formula, symmetry, case, method, result
BaBi2O4, "C2/m, no. 12", -, HSE06+D3(BJ), volume 18.2 Å³ per atom
KNaCdTe2, "I-4m2, no. 119", -, PET-OMat-S (machine-learned potential), lowest optical phonon at the zone centre (negative if imaginary) 39.77 cm⁻¹
ordered InSe2.5S0.5, "P1, no. 1", +2% axial strain in the [001] direction, HSE06+D3(BJ), lowest optical phonon at the zone centre (negative if imaginary) 38.15 cm⁻¹
ordered In0.5Al0.5GaO3, "Cm, no. 8", -, DD-RSH-CAM+SOC, calculated band gap 5.74 eV